Computed values

- Li₂BiSbTe₄ [P2/m, monoclinic], neutral F interstitial, 32-atom cell, from the pure elements: DFT (PBEsol) formation energy -2.29 eV
- V2Pt9Zn [P4/mmm], neutral Pt vacancy (site 3 of 4), 48-atom cell, from the pure elements: MACE-MPA-0 (machine-learned potential) formation energy 1.70 eV
- LuF₃ (lutetium fluoride) [Pm3̄m, cubic], neutral H interstitial, 32-atom cell, Lu-rich: hybrid DFT (HSE06) formation energy 2.30 eV
- scandium indium aluminum nitride Sc₃InAl₃N₇ [Cm, monoclinic], neutral vacancy on the Al sublattice (site 3 of 3), 42-atom cell, from the pure elements: DFT (r2SCAN) formation energy 8.01 eV
- In3Ga5P8 [Cm], neutral In-on-Ga antisite (site 5 of 5), 48-atom cell, from the pure elements: DFT (PBEsol) formation energy 0.35 eV
- Sn₃Ge₃Se₂Te₄ [P1, triclinic], neutral native Se interstitial, 24-atom cell, from the pure elements: DFT (LDA) (remark: doubtful: it includes the strain energy of another functional's geometry) formation energy 1.36 eV
- rubidium scandium telluride RbScTe₂ [P6₃/mmc, hexagonal], neutral vacancy on the Sc sublattice, 32-atom cell, from the pure elements: TM (remark: doubtful: it includes the strain energy of another functional's geometry) formation energy 5.64 eV
- NaSr2LaS4 [P2/m], neutral S vacancy (next to 1 La, 2 Na and 3 Sr), 32-atom cell, from the pure elements: r²SCAN+D4 formation energy 5.03 eV
- Ba₃InS₄Cl [I4/mcm, tetragonal], neutral vacancy on the In sublattice, 36-atom cell, from the pure elements: hybrid DFT (HSE06) formation energy 4.57 eV
- barium platinum sulfide BaPtS₆ [P1̄, triclinic], neutral vacancy on the S sublattice (next to 1 S), 24-atom cell, from the pure elements: DFT (r2SCAN) formation energy 0.27 eV
- Ti-Pd compound TiPd₈ [I4/mmm, tetragonal], neutral vacancy on the Pd sublattice (next to 10 Pd and 2 Ti), 27-atom cell, Pd-rich: DFT (r2SCAN) formation energy 1.44 eV
- B2 YIn [Pm-3m], neutral C interstitial, 32-atom cell, Y-rich: r²SCAN+SOC formation energy 0.28 eV
- In4Ga3As4Sb3 [Cm], neutral In vacancy (next to 3 As and 1 Sb), 42-atom cell, from the pure elements: PET-MAD-S 1.6+D3(BJ) (machine-learned potential) formation energy 1.63 eV
- Nb₅Si₂P [Fmmm, orthorhombic], neutral vacancy on the Nb sublattice (4-fold site), 32-atom cell, from the pure elements: AM05 (remark: doubtful: it includes the strain energy of another functional's geometry) formation energy 2.34 eV
- TeBr4 [P-1], neutral Li interstitial, 30-atom cell, Br-rich: PET-OMat-S+D3(BJ) (machine-learned potential) formation energy -2.67 eV
- RuCo6Cu5 [Pm], neutral Cu vacancy (next to 5 Co and 7 Cu), 48-atom cell, from the pure elements: DFT (PBEsol) formation energy 1.52 eV
- cobalt platinum nickel silicide CoPt₄Ni₃Si₄ [Pm, monoclinic], neutral vacancy on the Pt sublattice (12-fold site), 24-atom cell, from the pure elements: hybrid DFT (HSE06) (remark: doubtful: it includes the strain energy of another functional's geometry) formation energy 1.64 eV
- LaYSbO₂ [I4mm, tetragonal], neutral La on the Y site, 25-atom cell, from the pure elements: DFT (r2SCAN) formation energy 0.01 eV
- Hf₃ZrSe₆Te₂ [P2/m, monoclinic], neutral H interstitial, 24-atom cell, from the pure elements: PET-OMat-S (machine-learned potential) (remark: doubtful: it includes the strain energy of another functional's geometry) formation energy 0.65 eV
- Y2InSn2 [P4/mbm], neutral In vacancy, 30-atom cell, from the pure elements: DFT (r2SCAN) (remark: doubtful) formation energy 0.28 eV
- strontium bismuth oxide Sr₁₀Bi₄O₃ [I4/mmm, tetragonal], neutral Bi on the Sr site (site 2 of 4), 34-atom cell, from the pure elements: DFT (PBEsol) (remark: doubtful) formation energy -0.28 eV
- barium lanthanum titanium oxide BaLaTi₂O₆ [P4/mmm, tetragonal], neutral N interstitial, 30-atom cell, from the pure elements: vdW-DF (remark: doubtful: it includes the strain energy of another functional's geometry) formation energy 3.05 eV
- Mo-Co-Ga compound MoCoGa [I4mm, tetragonal], neutral vacancy on the Co sublattice, 27-atom cell, from the pure elements: SevenNet-l3i5 (machine-learned potential) (remark: doubtful: it relaxed to a cell whose proportions differ from the given one's by over 8%) formation energy 0.99 eV
- calcium palladium gallium germanide CaPd₂GaGe [P4/nmm, tetragonal], neutral native Ga interstitial, 30-atom cell, from the pure elements: BEEF-vdW (remark: doubtful: it includes the strain energy of another functional's geometry) formation energy 2.03 eV